Computed values

[r²SCAN] Re-doped Σ11 (113)[1-10] symmetric tilt grain boundary in fcc Cu, substituting for Cu 1.2 Å from the boundary plane, one solute atom per 0.85 nm² (remark: this method missed its lab check): segregation energy from a substitutional site in bulk Cu (negative if bound) = 0.07 eV